First-principles data

## otherwise clean Ge(001)-(2×1) surface, reaction Al(CH3)2* → AlCH3* + CH3* (decomposition of an adsorbed fragment; the group's CH3 moves to a surface Ge atom that is three or more bonds from its site, and its Al atom bonds to a surface Ge atom that is bonded to its site) at neighbouring atoms of two dimers in one row (Ge-Al(CH3)2 and Ge-CH3), periodic surface cell, 2.56 nm²
r2SCAN+rVV10 results
remark: the surface rearranged as it relaxed
zero-point vibrational energy correction to E_a, relative to an intermediate: -0.03 eV

## amorphous InGaZnO_x (In/Ga/Zn molar ratio 2/1/1), In atom (neighbours O at 2.08, 2.10, 2.18, 2.25, 2.30 and 2.55 Å; nearest metal Ga at 3.11 Å; 2.35 Å from the defect) at an O vacancy with one H 2.4 Å away (charge 0; as H on metal; the missing O was bonded to 1 In and 2 Ga; the metals nearest to the vacant site are In at 1.8 Å, In at 2.4 Å, Ga at 2.6 Å, Zn at 3.0 Å and Ga at 3.5 Å)
HSE06 on r2SCAN geometries results
remark: a learned potential made the glass; this form is never the stable one in HSE06
l = 0 component of the spin population in the atom's PAW augmentation sphere: 0.000 electrons
p-projected spin density integrated over the atomic PAW sphere: 0.002 electrons
atomic d spin population ρ_d within the PAW radius: 0.005 electrons